A Ga atom (with a share of the trapped electrons; neighbours O at 1.90, 1.94 and 2.16 Å; nearest metal Ga at 2.62 Å; 3.17 Å from the defect) at interstitial H (charge -1; as a hydroxyl; nearest metals Ga at 2.5 Å, In at 2.6 Å, Ga at 2.8 Å, In at 2.9 Å and Ga at 2.9 Å) in amorphous In-Ga oxide (In:Ga = 1:2) was studied in HSE06 on r2SCAN geometries (remark: such values missed their lab check; a learned potential made the glass; metals trap two of the electrons, and in HSE06 such forms are almost never as stable as charge +1; includes a lasting rearrangement of the glass), where its NQCC C_Q for Ga-71 equals -37.9 MHz and its quadrupolar asymmetry equals 0.76.
Within HSE06 on r2SCAN geometries, a Ga atom (neighbours O at 1.83, 1.88, 1.89 and 1.91 Å; nearest metal Ga at 3.00 Å; 2.52 Å from the defect) at an O vacancy (charge +2; the missing O was bonded to 3 Ga; nearest metals Ga at 2.2 Å, Ga at 2.5 Å, Ga at 2.6 Å, Ga at 3.1 Å and Zn at 3.1 Å) in amorphous Ga-Zn mixed oxide with a molar Ga-to-Zn ratio of 5:1 (remark: such values missed their lab check; a learned potential made the glass) is found to have a NQCC C_Q for Ga-71 of 60.7 MHz and a quadrupolar asymmetry of 0.13.
Within LAK on r2SCAN geometries, a Ga atom (bonded to 4 O; to 5 O without the defect; 3.92 Å from the defect) at interstitial H (charge -1; as a hydroxyl; nearest metals Zn at 2.4 Å, Ga at 2.4 Å, Ga at 2.4 Å, Ga at 2.5 Å and Ga at 2.7 Å) in amorphous In-Ga-Zn oxide (In:Ga:Zn = 1:4:1) (remark: such values missed their lab check; a learned potential made the glass; metals trap two of the electrons, and in HSE06 such forms are almost never as stable as charge +1; includes a lasting rearrangement of the glass; the sign means little, as η is near 1) is found to have a NQCC C_Q for Ga-71 of 22.0 MHz.
A Ga atom (bonded to 4 O; 3.90 Å from the defect) at an O vacancy (charge 0; the missing O was bonded to 2 Ga and 1 Zn; nearest metals Ga at 0.9 Å, Ga at 2.0 Å, Zn at 2.2 Å, Zn at 2.9 Å and Ga at 3.2 Å) in amorphous indium gallium zinc oxide with an atomic ratio of In:Ga:Zn = 2:3:1 was studied in HSE06 on r2SCAN geometries (remark: such values missed their lab check; a learned potential made the glass; includes a lasting rearrangement of the glass), where its NQCC C_Q for Ga-71 equals -16.0 MHz.
A Ga atom (bonded to 4 O; 3.56 Å from the defect) at an O vacancy (charge +2; the missing O was bonded to 1 In and 2 Ga; nearest metals Ga at 1.7 Å, Ga at 2.3 Å, In at 2.5 Å, Ga at 3.0 Å and Ga at 3.2 Å) in amorphous In-Ga mixed oxide with a molar In-to-Ga ratio of 1:5 was studied in HSE06 on r2SCAN geometries (remark: such values missed their lab check; a learned potential made the glass; the sign means little, as η is near 1), where its NQCC C_Q for Ga-71 equals 7.3 MHz.
Within DFT (r2SCAN), a Ga atom (bonded to 4 O and 1 H; to 4 O without the defect; 1.97 Å from the defect) at interstitial H (charge -1; as H on metal; nearest metals Zn at 1.9 Å, Ga at 2.0 Å, In at 2.1 Å, In at 3.1 Å and In at 3.1 Å) in amorphous indium gallium zinc oxide with an atomic ratio of In:Ga:Zn = 10:1:1 (remark: such values missed their lab check; a learned potential made the glass; usually not the lowest form at this charge) is found to have a NQCC C_Q for Ga-71 of -9.6 MHz and a quadrupolar asymmetry of 0.31.
A Ga atom (with a share of the trapped electrons; neighbours O at 1.88, 1.89 and 1.97 Å; nearest metal Zn at 2.38 Å; 4.63 Å from the defect) at an O vacancy holding one H (charge -1; as H on metal; the missing O was bonded to 1 Ga and 3 Zn; nearest metals Ga at 1.7 Å, Zn at 1.8 Å, Zn at 2.3 Å, Zn at 2.6 Å and Zn at 3.1 Å) in amorphous Ga-Zn mixed oxide with a molar Ga-to-Zn ratio of 1:5 was studied in HSE06 on r2SCAN geometries (remark: such values missed their lab check; a learned potential made the glass; it may ionize in a larger cell; metals trap two of the electrons, and in HSE06 such forms are almost never as stable as charge +1), where its NQCC C_Q for Ga-71 equals -26.4 MHz and its quadrupolar asymmetry equals 0.85.
A Ga atom (bonded to 4 O; to 5 O without the defect; 2.18 Å from the defect) at an O vacancy (charge +2; the missing O was bonded to 3 In and 1 Ga; nearest metals In at 2.1 Å, Ga at 2.2 Å, In at 2.3 Å, In at 2.6 Å and Ga at 3.4 Å) in amorphous In-Ga oxide (In:Ga = 1:1) was studied in HSE06 on r2SCAN geometries (remark: such values missed their lab check; a learned potential made the glass), where its NQCC C_Q for Ga-71 equals 19.7 MHz.